Calculated properties

| formula | symmetry | functional | calculated band gap [eV] | experiment |
|---|---|---|---|---|
| CuPSe | Pbcn | DFT-HSE06 | 1.48 | - |
| CaCu2(BO3)2 | I-42m | DFT-HSE06 | 3.90 | - |
| Al2(AsO4)(PO4) | P3221 | DD-r2SCANH with spin-orbit coupling | 9.48 | - |
| Zn4GaAl5S12 | P3m1 | DFT-HSE06 | 0.00 | - |
| α-Ga2O3 | R-3c | DFT-HSE06 | 4.70 | band gap 5.1 eV (α, corundum) |
| K2TiO2(O2) | Pbcn | DFT-HSE06 | 4.99 | - |
| CuZn14Ga4Al5V8N32 | P1 | DFT-HSE06 | 2.61 | - |
| TiWO5 | C2/m | DFT-HSE06 | 3.06 | - |